Formula & Symmetry & Case & Theory & Remark & Magnetic moment per atom [μ_B/atom] \\
\hline
Pt$_{2}$Cu & - & (0001) film, t ≈ 13 Å, outermost Pt atoms replaced with Ni & HSE12 & doubtful & 0.36 \\
FeCo$_{2}$Pt$_{3}$Ni$_{2}$ & P4mm, tetragonal & - & SOGGA & - & 1.11 \\
Ce2O2S & P-3m1 & - & MS0 & - & 0.40 \\
iridium tetrafluoride(010) surface & Fdd2, orthorhombic & 9.5 Å thick film & PBEsol & - & 0.40 \\
CoPdAu$_{2}$Ni$_{3}$ & Imm2, orthorhombic & - & HISS & - & 0.76 \\
GdAlH$_{6}$ & R$\bar{3}$m, rhombohedral & - & r2SCAN & - & 0.88 \\
Fe$_{2}$Ir$_{3}$(10$\bar{1}$1) surface & R$\bar{3}$m, rhombohedral & 9.2 Å thick film & PBEsol & - & 1.00 \\
FePt5 & P-62m & (10-10) surface, 16.5 Å film & r2SCAN & - & 0.90 \\
FePd$_{2}$Au(110) surface & P4/mmm, tetragonal & 7.8 Å thick film & rMS-RPBEl & - & 0.96 \\
MoNiB$_{2}$ & - & (001) film, thickness ≈ 13 Å, indices referred to the ordered cell, Co substituted for the outermost Ni & PBEsol & - & 0.04 \\
Co$_{3}$PtAl$_{4}$ & Im$\bar{3}$m, cubic & - & LDA & - & 0.13 \\
VRh2Ga & I4/mmm & (100) surface, 5.9 Å film & HSE06 & - & 0.36 \\
CaNd$_{2}$Ni$_{4}$Ga$_{2}$ & C2/m, monoclinic & - & r²SCAN+SOC & - & 0.74 \\
CoFCl & P2$_{1}$/m, monoclinic & sheet, thickness of 2 layers & r2SCAN & - & 1.00 \\
Co2PtNi8 & C2/m & (100) surface, 18.4 Å film & HSEsol & - & 1.01 \\
CoPd2 & Immm & (001) surface, 4.0 Å film & BEEF-vdW & - & 0.96 \\